Calculated properties

otherwise adsorbate-free AlAs(110), reaction CH3* → CH2* + H* (decomposition of an adsorbed fragment; the group's H moves to a surface Al atom that is two bonds from its site, and its C atom bonds to a surface As atom that is bonded to its site) at two bonded surface atoms (Al-CH3 and As-H), lateral cell size 1.36 nm²; r²SCAN+rVV10; saddle-point distance R(H···Al) of the bond formed in the reaction 1.67 angstrom; saddle-point distance R(C···As) of the bond formed in the reaction 2.94 angstrom; saddle-point distance R(C···H) of the bond broken in the reaction 2.11 angstrom; imaginary wavenumber of the transition state (lower limit) 731 cm⁻¹